DFT results

| formula | space group | case | experiment | method | remark | result |
|---|---|---|---|---|---|---|
| ordered Ge₀.₂₅Si₀.₇₅ | Cm, No. 8 | - | - | SCAN | - | hole conductivity effective mass (directional harmonic mean) 0.276 m0 |
| ordered BaZr₀.₅Ti₀.₅O₃ | P4/mmm, No. 123 | pressure: 6 GPa | - | rev-vdW-DF2 | doubtful | hole conductivity effective mass (directional harmonic mean) 1.159 m0 |
| tetragonal SrTiO3 | I4/mcm | -1.2% biaxial strain in the (001) plane | - | mBJ | doubtful | hole conductivity effective mass (directional harmonic mean) 1.745 m0 |
| HfZrS3Se | P3m1 | +1% uniaxial strain along [0001] | - | PBE+D3(BJ) | - | hole conductivity effective mass (directional harmonic mean) 0.292 m0; ΔE vs. the undeformed cell 0.228 meV atom⁻¹; uniaxial stress (tension positive) 0.412 GPa |
| ordered PbHf₀.₅Ti₀.₅O₃ | R3m, No. 160 | - | - | LDA | - | hole conductivity effective mass (directional harmonic mean) 0.587 m0; E − E(P4mm) 4.65 meV atom⁻¹ |
| GaO₃Sc | R32, No. 155 | at the lattice parameters of InGaO₃ | - | LDA | doubtful | hole conductivity effective mass (directional harmonic mean) 1.274 m0 |
| HfO₇SiY₂ | Cm, No. 8 | +1% [001] uniaxial strain, lateral dimensions fixed | - | PBE | doubtful | hole conductivity effective mass (directional harmonic mean) 1.681 m0 |
| CuC₅N₃H₄S | P2₁, No. 4 | pressure: 4 GPa | - | PBE+D3(BJ) | doubtful | hole conductivity effective mass (directional harmonic mean) 1.422 m0 |
| Al₃N₆Sc₂Y | Cm, No. 8 | - | - | PBEsol | doubtful | hole conductivity effective mass (directional harmonic mean) 2.799 m0 |
| BInN₄Sc₂ | R3̄m, No. 166 | - | - | PBE | - | hole conductivity effective mass (directional harmonic mean) 0.710 m0 |
| Al₂As₃Ga | I4̄m2, No. 119 | - | - | TASK | - | hole conductivity effective mass (directional harmonic mean) 0.252 m0 |
| ordered LuSc₀.₅In₀.₅N₂ | R3m, No. 160 | - | - | PBE | - | hole conductivity effective mass (directional harmonic mean) 0.413 m0 |
| Ba₂O₉SrTi₃ | Cm, No. 8 | (001) biaxial strain, ε = -0.5% | - | PBE | doubtful | hole conductivity effective mass (directional harmonic mean) 1.442 m0 |
| Bi2VAsO8 | I-4 | +1.6% biaxial strain in the (110) plane, other dimensions held | - | PBE | doubtful | hole conductivity effective mass (directional harmonic mean) 1.199 m0 |
| Al2ZrO5 | Cmcm | +1% biaxial strain in the (001) plane | - | PBEsol | - | hole conductivity effective mass (directional harmonic mean) 1.087 m0; ΔE vs. the undeformed cell 2.095 meV atom⁻¹; average in-plane stress (tensile positive) 2.999 GPa |
| wurtzite gallium(III) phosphide | P6₃mc, No. 186 | (101̄0) biaxial strain, ε = -0.8% | unstrained GaP (F-43m): hole mass = 0.5 m_e (mean value) | PBEsol | - | hole conductivity effective mass (directional harmonic mean) 0.253 m0; ΔE vs. the undeformed cell 1.588 meV atom⁻¹; average in-plane stress (tensile positive) -1.486 GPa |